First-principles data

r²SCAN gives titanium diffusion by exchange with a vacancy in orthorhombic dimolybdenum carbide (Mo<sub>2</sub>C) (space group Pbcn, #60) (on Mo's site, paired with a vacancy of Mo, axes a < c < b) (remark: not checked against measurements; activation energies built on it missed their lab check) a diffusion barrier along [100] of 2.66 eV, an upper estimate of the hopping barrier for two-dimensional migration within the (010) plane of 2.67 eV, an upper bound on the barrier to 3D long-range migration, E<sub>m</sub> of 2.74 eV and an E<sub>saddle</sub>,max (solute hops) − E<sub>min</sub> (solute–vacancy pair) of 2.66 eV.